Computed values

At the r²SCAN level, 1/6[11-2](111) slip in SiC (space group F-43m) (in the glide set, under 3% tensile strain along the plane's normal, counting the work against that constant stress) (remark: not checked against measurements) shows a γ$_{us}$ (normal relaxation only) of 2868 mJ/m², a fraction of the full slip at which the generalized stacking fault energy peaks, relaxed only along the normal of 0.5, a peak restoring shear stress from the GSFE curve, normal-only relaxation of 51.78 GPa and a γ-surface energy at the full slip vector, atoms relaxed only perpendicular to the slip plane of -10.0 mJ/m².

At the PBEsol on r²SCAN geometries level, slip by [100] on (010) in WSi2 (space group I4/mmm) (between atomic planes 1.61 Å apart) (remark: not checked against measurements) shows a γ$_{us}$ (normal relaxation only) of 2479 mJ/m².

At the HSE06 on r²SCAN geometries level, slip by 1/3[-1-123] on (11-22) in InAs (space group P63mc) (between atomic planes 1.38 Å apart) (remark: not checked against measurements; the cell has little or no gap) shows a γ$_{us}$ (normal and lateral relaxation) of 1309 mJ/m².

At the PBEsol on r²SCAN geometries level, 1/2[110](001) slip in ZnS (space group F-43m) (between atomic planes 1.35 Å apart) (remark: not checked against measurements) shows a γ$_{us}$ (normal relaxation only) of 1879 mJ/m².

At the LDA on r²SCAN geometries level, slip by [001] on (110) in RuAl (space group Pm-3m) (under 2% compressive biaxial strain in the plane) (remark: not checked against measurements) shows a γ$_{us}$ (normal relaxation only) of 1154 mJ/m².

According to r²SCAN, 1/3[2-1-10](0001) slip in AlN (space group P6$_3$mc) (in the shuffle set) (remark: not checked against measurements) has a γ$_{us}$ (normal relaxation only) of 2866 mJ/m², a fraction of the full slip at which the generalized stacking fault energy peaks, relaxed only along the normal of 0.5 and a peak restoring shear stress from the GSFE curve, normal-only relaxation of 29.73 GPa.

According to RPBE on r²SCAN geometries, 1/2[1-10](111) slip in CoSi$_2$ (space group Fm-3m) (between atomic planes 0.77 Å apart, between its closer planes) (remark: not checked against measurements) has a γ$_{us}$ (normal relaxation only) of 2689 mJ/m².

At the RPBE on r²SCAN geometries level, 1/2[1-10](111) slip in AuAl$_2$ (space group Fm-3m) (between atomic planes 1.74 Å apart) (remark: not checked against measurements) shows a γ$_{us}$ (normal relaxation only) of 1082 mJ/m².

At the LDA on r²SCAN geometries level, slip by 1/3[1-100] on (0001) in Zr (space group P63/mmc) (remark: not checked against measurements) shows a γ$_{us}$ (normal relaxation only) of 218 mJ/m² and a γ-surface energy at the full slip vector, atoms relaxed only perpendicular to the slip plane of 181 mJ/m².

At the HSE06 on r²SCAN geometries level, 1/2[1-10](111) slip in BN (space group F-43m) (in the shuffle set, under 2% tensile biaxial strain in the plane) (remark: not checked against measurements) shows a γ$_{us}$ (normal and lateral relaxation) of 7299 mJ/m².

At the r²SCAN level, 1/3[2-1-10](0001) slip in Cd (space group P6$_3$/mmc) (remark: not checked against measurements) shows a γ$_{us}$ (normal relaxation only) of 141 mJ/m², a fraction of the full slip at which the generalized stacking fault energy peaks, relaxed only along the normal of 0.5 and a peak restoring shear stress from the GSFE curve, normal-only relaxation of 1.53 GPa.

At the r²SCAN level, 1/3[-1-123](11-22) slip in Y (space group P6$_3$/mmc) (remark: not checked against measurements) shows a γ$_{us}$ (normal and lateral relaxation) of 536 mJ/m² and a position of the unstable stacking fault as a fraction of the slip vector (normal and lateral relaxation) of 0.72.

According to PBEsol on r²SCAN geometries, 1/6[11-2](111) slip in BeTe (space group F-43m) (in the glide set) (remark: not checked against measurements) has a γ$_{us}$ (normal relaxation only) of 920 mJ/m² and a γ-surface energy at the full slip vector, atoms relaxed only perpendicular to the slip plane of 16.2 mJ/m².

According to r²SCAN, 1/2[1-10](111) slip in Rh (space group Fm-3m) (remark: not checked against measurements) has a γ$_{us}$ (normal and lateral relaxation) of 493 mJ/m² and a position of the unstable stacking fault as a fraction of the slip vector (normal and lateral relaxation) of 0.72.

At the r²SCAN level, slip along [001] on the (010) plane of SnO$_2$ (space group P4$_2$/mnm) (between atomic planes 0.92 Å apart) (remark: not checked against measurements) shows a γ$_{us}$ (normal relaxation only) of 3369 mJ/m², a fraction of the full slip at which the generalized stacking fault energy peaks, relaxed only along the normal of 0.5 and a peak restoring shear stress from the GSFE curve, normal-only relaxation of 33.89 GPa.

At the PBEsol on r²SCAN geometries level, 1/2[1-10](111) slip in InSb (space group F-43m) (in the shuffle set, under 2% tensile biaxial strain in the plane) (remark: not checked against measurements) shows a γ$_{us}$ (normal relaxation only) of 651 mJ/m².